## Ti3MoC3 (Cmcm)
HSE results
density of states within about 0.4 eV of the Fermi level: 0.255 states/eV per atom

## Cr3MnGa2 (P4mm), Al substituting for Ga (next to 6 Cr, 4 Ga and 4 Mn), 1 in 8
DFT-LDA results
remark: doubtful: it includes the strain energy of another functional's geometry
substitution energy: -0.27 eV

## Au5Ag6Ga (Immm)
MACE-MPA-0 (machine-learned potential) results
lowest optical phonon at the zone centre (negative if imaginary): 42.64 cm⁻¹

## NbVAu (Cmmm)
PET-OMat-S (machine-learned potential) results
shear modulus (Hill average): 46.31 GPa
Young's modulus (Hill average): 127.4 GPa
highest zone-centre vibration of the computed cell: 246.6 cm⁻¹
energy of mixing from Nb2Au and V2Au in the Fmmm structure: 17.84 meV/atom
Poisson's ratio (Hill average): 0.376
longitudinal speed of sound in a polycrystal: 4.501 km/s

## CsRbK4Br6 (C2/m)
DFT-LDA results
calculated band gap: 3.93 eV

## Rb2AgCrCl6 (R-3)
r2SCANh results
calculated widest gap near the Fermi level: 2.522 eV
calculated gap between filled and empty levels: 2.522 eV
largest spin moment on one atom: 2.876 μB

## TaNb6In (Pm-3), neutral niobium-on-tantalum antisite, 32-atom simulation cell
r2SCAN+D3(BJ)-ATM results
density of states within about 0.4 eV of the Fermi level: 0.936 states/eV per atom

## A15 W3Si, germanium dopant on a silicon site, dopant: Ge, 12.5%
r²SCAN results
density of states within about 0.4 eV of the Fermi level: 0.415 states/eV per atom

## InGaPSb (P3m1), (11-20)-oriented surface, 8.4 Å thick film
PET-OMat-S (machine-learned potential) results
surface energy: 0.18 J/m²

## VRu8 (I4/mmm)
GGA-PBEsol results
volume: 13.4 Å³ per atom

## CaCuF5 (C2/c), oxygen dopant on a fluorine site (site 1 of 3), dopant: O, 5%
PBEsol+DMFT results
remark: not the ground state
largest lasting moment of a d shell in the paramagnet: 1.798 μB
largest instantaneous moment of a d shell: 1.845 μB

## NbTe4 (C2/c), Fe substituting for Nb, 1 in 6
HSE03 results
remark: doubtful: the moment doesn't fit the electron count, so bands are partly filled on this k-mesh
calculated gap between filled and empty levels: 0.000 eV
net spin moment of the cell: 4.497 μB
largest spin moment on one atom: 3.420 μB

## Mn2CoIn (F-43m), Zn substituting for Co, 1 in 8
GGA-PBEsol results
remark: doubtful
density of states within about 0.4 eV of the Fermi level: 0.757 states/eV per atom
spin polarisation near the Fermi level: 11.70 %
net spin moment of the cell: 14.21 μB
largest spin moment on one atom: 3.119 μB

## Nb2V3Rh (P63/mmc), molybdenum dopant on a vanadium site, dopant: Mo, 16.7%
WC results
density of states within about 0.4 eV of the Fermi level: 1.091 states/eV per atom

## CrAs2 (chromium diarsenide) (C2/m), (100)-oriented surface, 7.6 Å thick film
r²SCAN results
net magnetic moment: 0.64 μB per atom

## Au3Cu2Ge (P4/mmm), antimony dopant on a germanium site, site fraction 1/4
HSE results
remark: doubtful
density of states within about 0.4 eV of the Fermi level: 0.297 states/eV per atom

## InGaAsSb (Cm), (010)-oriented surface, 8.6 Å thick film
GGA-PBEsol results
ionization potential: 4.78 eV

## SrMg2WN4 (Pmn21), neutral nitrogen vacancy defect (3-fold site), 32-atom host supercell, chemical potentials taken from the elemental phases
DFT-LDA results
remark: doubtful: it includes the strain energy of another functional's geometry
formation energy: 4.72 eV

## BaMgAuZn (R3m), (11-20)-oriented surface, 7.0 Å thick film
mBEEF results
remark: doubtful: it includes the strain energy of another functional's geometry
surface energy: 0.65 J/m²

## Ta2V3Mo (R-3m)
r²SCAN results
lattice constant a: 5.098 Å
lattice constant c: 12.33 Å

## Ba2AlBiO6 (Fm-3m)
SevenNet-l3i5 (machine-learned potential) results
shear modulus (Hill average): 83.12 GPa
Young's modulus (Hill average): 204.2 GPa
elastic constant C11: 213.8 GPa
elastic constant C12: 80.93 GPa
elastic constant C44: 96.58 GPa
Poisson's ratio (Hill average): 0.228

## Ca9Sn3O2 (P-3m1), neutral oxygen vacancy defect, 28-atom host supercell, chemical potentials taken from the elemental phases
GGA-PBEsol results
formation energy: 6.63 eV

## Y4Al5Zn (Amm2)
GGA-PBEsol results
volume: 21.6 Å³ per atom

## Y5CS5 (P-1)
r2SCAN+SOC results
density of states within about 0.4 eV of the Fermi level: 0.201 states/eV per atom

## HfPtPdCu (I-4m2), (100)-oriented surface, 7.9 Å thick film
SOGGA results
calculated band gap: 0.00 eV

## B2 WMo (Pm-3m)
r2SCAN+SOC results
density of states within about 0.4 eV of the Fermi level: 0.506 states/eV per atom

## L10 PtMn, silicon dopant on a platinum site, site fraction 1/16
r²SCAN results
net spin moment of the cell: 0.004 μB

## Li2MgTiO4 (I-4m2)
SOGGA results
remark: doubtful: it includes the strain energy of another functional's geometry
formation energy: -2.67 eV per atom

## MgMnAu14 (P4/mmm), neutral H interstitial, 32-atom cell
BEEF-vdW results
density of states within about 0.4 eV of the Fermi level: 0.330 states/eV per atom
spin polarisation near the Fermi level: -15.77 %
net spin moment of the cell: 8.838 μB
largest spin moment on one atom: 4.125 μB

## alpha-vanadium pentoxide, manganese dopant on a vanadium site, dopant: Mn, 25%
PBEsol+DMFT results
largest lasting moment of a d shell in the paramagnet: 1.842 μB
largest instantaneous moment of a d shell: 2.350 μB

## Ta3Mo2 (I4/mmm), neutral hydrogen interstitial, 25-atom simulation cell
OFR2 results
density of states within about 0.4 eV of the Fermi level: 0.809 states/eV per atom

## HfSHBr, niobium dopant on a hafnium site in a sheet, site fraction 1/9
DFT-LDA results
remark: doubtful
work function: 5.21 eV